{"compound": "non-crystalline InGaZnO4 formed by cooling at 270 kelvin per picosecond", "system": "O atom (bonded to 2 In, 1 Ga and 1 Zn; to 1 In, 1 Ga and 1 Zn without the defect; 2.70 Å from the defect) at interstitial H (charge -1; as H on metal; nearest metals In at 1.8 Å, In at 1.9 Å, In at 2.6 Å, Zn at 3.2 Å and In at 3.6 Å)", "method": "LAK on r2SCAN geometries", "remark": "such values missed their lab check; a learned potential made the glass; usually not the lowest form at this charge; the sign means little, as η is near 1", "NQCC C_Q for ¹⁷O [MHz]": 1.72}